Computed values

[PBEsol] TiO2 in the rutile structure with Al on 2 of the Ti sites and 1 O site left vacant in 16 formula units, lowest-energy arrangement considered, -1% biaxial epitaxial strain, (101) film, SG P1, axes as in ideal rutile (remark: the same calculation in PBEsol on the r2SCAN+rVV10 structure missed its lab check; the rutile cell can't hold a distortion that may lower it; for one orientation of the dopants): high-frequency dielectric constant along a = 6.26, ε_∞ along b = 6.23, optical-frequency dielectric constant for E ∥ c = 7.65